## tetragonal TiZrIn (I4mm, tetragonal)
DFT (PBEsol) results
energy of formation: -0.20 eV/atom

## triclinic ZnCdAl₂I₈ (P1, triclinic)
HSE06+D3(BJ) results
bulk modulus: 13 GPa

## tetragonal Hg₂SnSiAs₄ (I4̄, tetragonal)
r2SCAN meta-GGA results
lattice constant a: 6.024 Å
lattice constant c: 11.57 Å
density: 6.702 g/cm³
mean distance to the nearest neighbour: 2.477 Å
shortest distance from Sn to its first shell of neighbours: 2.629 Å
longest distance from Sn to its first shell of neighbours: 2.629 Å

## monoclinic Bi₂Se₂IBr (Pm, monoclinic)
rVV10 results
shear modulus (Hill average): 10.32 GPa
Young's modulus (Hill average): 26.89 GPa
Poisson's ratio (Hill average): 0.302

## MnP-type VS, -1% isotropic strain within the (001) plane
DFT (PBEsol) results
theoretical band gap: 0.00 eV

## zinc blende InP (F4̄3m, cubic), (110) biaxial strain, ε_∥ = +2%, ε_⊥ = 0
DFT-LDA results
energy relative to the unstrained cell: 10.02 meV/atom
mean in-plane stress, positive in tension: 3.081 GPa

## FeNiSi2 (P4/mmm)
SCAN results
remark: doubtful: it includes the strain energy of another functional's geometry
energy of formation: -0.36 eV/atom

## Sc2HfInC (P4/mmm), +1.5% uniaxial strain along [110], other dimensions held
HSE06 hybrid DFT results
remark: without LO-TO splitting
top optical phonon: 548 cm-1

## kesterite Cu2ZnSnSe4 (I-4), at 3 GPa
r2SCAN meta-GGA results
theoretical band gap: 0.18 eV
experimental value: Cu2ZnSnSe4 (I-4) at ambient pressure: band gap 1.0 eV (direct)

## tetragonal ZrTiPt₂Si₂ (P4̄m2, tetragonal), -1.6% isotropic strain within the (100) plane
B1WC results
theoretical band gap: 1.83 eV

## In2Al3Sb4As (R3m)
r2SCAN+rVV10 results
volume: 30.1 Å³/atom

## tetragonal InGa₄As₅ (I4̄m2, tetragonal), at the lattice parameters of InGa₄P₅
HSE06 hybrid DFT results
theoretical smallest direct gap: 1.749 eV
experimental value: Ga0.8In0.2As (alloy, F-43m): band gap 1.13 eV (film, 300 K, direct, epitaxial single crystal on (100) GaAs, n = 1e17 to 1e18 cm-3, electroreflectance)

## rhombohedral VMo₂CrO₆ (R3, rhombohedral), pressure: 6 GPa
r2SCAN meta-GGA results
density of states within about 0.2 eV of the Fermi level: 0.426 states/eV per atom

## rhombohedral Cd₃ZnSe₄ (R3m, rhombohedral)
HSE06 hybrid DFT results
lattice constant a: 4.260 Å
lattice constant c: 41.99 Å
density: 5.423 g/cm³
mean distance to the nearest neighbour: 2.585 Å

## cubic K₂TiRuC₆ (Fm3̄m, cubic)
r2SCAN+D3(BJ)-ATM results
volume: 13.7 Å³/atom

## Sc2InN3 (P-3m1)
GW (G₀W₀@r2SCAN) results
theoretical band gap: 2.08 eV

## monoclinic NbVAu₂Al₂ (C2/m, monoclinic)
r2SCAN+D3(BJ)-ATM results
theoretical band gap: 0.00 eV

## rhombohedral Cd₂Zn₅O₇ (R3m, rhombohedral)
r2SCAN-L results
remark: doubtful: it includes the strain energy of another functional's geometry
energy of formation: -1.42 eV/atom

## Be2Sn2PAs3 (C2), +1.5% biaxial strain in the (001) plane
HSE06 hybrid DFT results
theoretical band gap: 1.32 eV

## triclinic Sr₂WCO₆ (P1̄, triclinic)
HSE06 hybrid DFT results
energy of formation: -1.55 eV/atom

## tetragonal ScNb₂Al₄ (I4/mmm, tetragonal)
HSE06 hybrid DFT results
theoretical band gap: 0.00 eV

## tetragonal Na₂MnSnS₄ (I4̄, tetragonal), +2% isotropic strain within the (001) plane
PBE0 results
net moment: 0.00 μB/atom

## rhombohedral PtCoO₂ (R3̄m, rhombohedral)
r2SCAN+SOC results
volume: 10.2 Å³/atom

## tetragonal La₂Zn₂AsSbO₂ (P4mm, tetragonal)
PET-MAD-S 1.6 (machine-learned potential) results
remark: without LO-TO splitting
top optical phonon: 396 cm-1